Formula & Space group & Case & Method & Remark & net spin moment [μB/atom] & experiment \\
\hline
CuC$_4$N$_6$ & P4$_2$/mnm, No. 136 & - & LDA & - & 0.09 & - \\
Fe$_3$Ni & Cmmm, No. 65 & - & MS0 & - & 2.14 & - \\
CoCd2 & Fddd & - & r2SCAN & - & 0.44 & - \\
RuNiCo$_6$ & Pmm2, No. 25 & - & BEEF-vdW & - & 1.26 & - \\
MnFe$_4$PdPt$_2$ & Pmmm, No. 47 & on the lattice of MnFe4PdNi2 & r2SCAN & - & 2.00 & - \\
ScTi$_2$As & Cmcm, No. 63 & - & r2SCAN & - & 0.40 & - \\
La$_2$FeGe$_4$ & Amm2, No. 38 & - & HSE06 & - & 0.41 & - \\
Mn$_7$Ge & Fm$\bar{3}$m, No. 225 & - & LDA (VWN) & - & 2.57 & - \\
VTe$_2$ & Pa$\bar{3}$, No. 205 & - & v2-sregTM & - & 1.00 & - \\
CuCr$_2$SnO$_6$ & R3, No. 146 & - & BEEF-vdW & - & 0.50 & - \\
GdAg$_2$In & Pm$\bar{3}$m, No. 221 & - & HSE06 & - & 1.92 & - \\
Zr2Fe3Ni & R-3m & - & rVV10 & not the ground state & 0.49 & - \\
Hf$_2$IrRhCo$_2$Ga$_2$ & P$\bar{4}$m2, No. 115 & - & PBEsol & - & 0.23 & - \\
Fe$_5$Ni$_6$Sn & C2/m, No. 12 & - & HSE06 & - & 1.66 & - \\
L12 AlCo$_3$ & - & spins parallel & WC & - & 0.95 & - \\
MnFe$_6$Pt & Pmm2, No. 25 & - & PBEsol & - & 2.11 & - \\
NdScSb & I4/mmm, No. 139 & - & LDA+U & - & 1.59 & - \\
MnFeHfSi2 & I-4m2 & - & HSE06 & doubtful: it relaxed to a cell whose proportions differ from the given one's by over 8% & 1.15 & - \\
Cs2LiVI6 & P-3m1 & +1% uniaxial strain along [0001] & vdW-DF2 & - & 0.20 & - \\
CuSbF$_6$ & R$\bar{3}$, No. 148 & - & MS0 & - & 0.01 & - \\
TaIrCo$_6$ & P4/mmm, No. 123 & - & PBEsol & - & 0.54 & - \\
Co3B & I-42m & - & HSE06 & - & 1.24 & Co3B (Fe3C type, Pnma): saturation moment per atom = 0.833 μB \\
Zr$_2$Fe$_2$GeSb & I$\bar{4}$2d, No. 122 & - & PBEsol & - & 0.50 & - \\
Fe$_3$PtNi$_4$ & Pmmm, No. 47 & -0.5% uniaxial strain along [100] & PBEsol & - & 1.36 & - \\